Calculated properties

When La3N2S (P-3m1) is calculated with HSE12s, the near-Fermi-level density of states (DOS, window half-width ≈ 0.2 eV) is 0.203 states/eV per atom.
When the Mg-Y-Ni-Ga compound MgYNi2Ga2 (P-3m1) is calculated with DFT-HSE06, the near-Fermi-level density of states (DOS, window half-width ≈ 0.2 eV) is 0.483 states/eV per atom.
We ran PBEsol+SOC on the Ru-Rh-Pt compound RuRh2Pt (I-4m2) and found that its near-Fermi-level density of states (DOS, window half-width ≈ 0.2 eV) is 1.212 states/eV per atom.
We ran DFT-r2SCAN on the Zr-Ti-Ag compound ZrTiAg (I4mm) (uniaxial strain ∥ [100]: +2%) and found that its near-Fermi-level density of states (DOS, window half-width ≈ 0.2 eV) is 0.549 states/eV per atom, its average electron speed at the Fermi level is 3.625 10⁵ m/s, its E_strained − E_unstrained is 2.423 meV per atom and its uniaxial tensile stress (negative in compression) is 2.038 GPa.